Within HSE12, Cd4Hg2Se4TeS (space group Cm, monoclinic) is found to have a calculated minimum direct band gap of 0.956 eV.
Sc2Pt3Zn (space group P-3m1, trigonal) was studied in SG4, where its cell volume per atom equals 16.2 A^3/atom.
Na2CsNbO4 (space group I-42m) was studied in DFT-LDA (remark: doubtful: it includes the strain energy of another functional's geometry), where its E_form equals -2.38 eV per atom.
Al3BP3N (space group Pmm2, orthorhombic) was studied in r²SCAN, where its m_e* equals 0.64 mₑ.
Within r²SCAN, YNbO4 (space group Cmc21) is found to have an ε_s of 36.9.
Ba4SiGeS4Se4 (space group Pm, monoclinic) (uniaxially strained by +0.75% along [010]) was studied in GGA-PBEsol, where its cell volume per atom equals 28.0 A^3/atom.
theta-Al2O3 (under 4.5 GPa pressure) was studied in HSE06+BSE, where its refractive index at λ = 589 nm from the Bethe–Salpeter equation equals 1.788. Measurements on Al2O3 (sapphire, R-3c) at ambient pressure find a refractive index of 1.762 (mean index).
Within r²SCAN, SrBaTi2N4 (space group P4mm, tetragonal) is found to have a density ρ of 5.110 g/cm3, an average nearest-neighbor distance of 2.119 Å, a unit-cell edge length a of 3.938 Å, a lattice parameter c of 7.892 Å and a mean bond length between the Ba site and its 5 nearest neighbours of 2.780 Å.
CuAl2-type Ta2Ni (space group I4/mcm) (+2% biaxial strain in the (100) plane, other dimensions held) was studied in EAM (force field), where its minimum optical phonon frequency ω_min at the Γ point (imaginary modes negative) equals 72.00 1/cm.
Al2WO6 (space group P-31m, trigonal) was studied in TASK, where its orientationally averaged effective hole mass (harmonic average) equals 0.834 mₑ.
Al3PBiSb (space group P3m1, trigonal) was studied in r²SCAN (remark: without LO-TO splitting), where its ω_max(Γ) equals 431 1/cm.
ZrTa2C2 (space group Immm) was studied in GGA-PBEsol, where its resistivity ρ at 300 K equals 16.1 micro-ohm cm.